Computed values

* Rb4NiF6 [#167]: HSE06 magnitude of the largest Ni magnetic moment within atomic spheres 1.76 μB
* C4H5O2N3 [#4]: r²SCAN+rVV10 splitting of the top two valence bands 0.02 eV
* ScTaRu [Cmcm]: r2SCAN absorption cross section per unit volume of a small sphere in water from 400 to 700 nm 12 μm²/μm³, absorption cross section per unit volume of a small sphere in water from 700 to 1350 nm 4.4 μm²/μm³
* Sc2IrIn8 [P4/mmm]: r2SCAN average atomic basin volume of scandium from Bader analysis 13.3 Å3, average atomic basin volume of iridium from Bader analysis 24.2 Å3, average atomic basin volume of indium from Bader analysis 24.2 Å3